At the RPBE//r²SCAN+rVV10 level, the reaction O-SiH2(NHtBu)* + HCOOH → O-SiH2(O2CH)* + tBuNH2 (co-reactant's ligand exchange; following O-H* + SiH2(NHtBu)2 → O-SiH2(NHtBu)* + tBuNH2; the grafted Si is bonded to one O of the surface) on α-cristobalite SiO2(101) with 4.9 single silanols per nm² (1.63 nm² cell) (remark: r2SCAN+rVV10 missed its lab check on barriers; a barrierless path may exist; a higher saddle may lie on the way; a lower path may exist; the saddle covers only a later part of the step) shows a ΔE‡ relative to the adsorbed reactants of 0.33 eV, a saddle-point energy relative to the reactant asymptote of 0.15 eV and an effective activation barrier E_eff (maximum height of any state above any preceding state, desorption included) of 0.33 eV.